gaseous Ru(EtCp)Me(CO)2⁻, doublet, anion of: dicarbonyl(ethylcyclopentadienyl)(methyl)ruthenium by ωB97X-D3(BJ) => ZPVE 5.243 eV
amorphous HfO2 film surface with an areal OH density of 6.7/nm², HfCl4 adsorbed on a full inhibitor layer of HCOOH (bound by HCOOH + OH* → CHO2* + H2O; 6.7 per nm²), less one molecule per cell,, 1.19 nm² supercell, gas pressure 10 Pa by transition-state theory on ωB97M-V//r2SCAN+rVV10 (remark: not checked against measurements; one patch of a glass that a learned potential made; with estimated vibrations) => log10 of the equilibrium fractional coverage by the intact molecule at 250 °C, ignoring reactions -1.0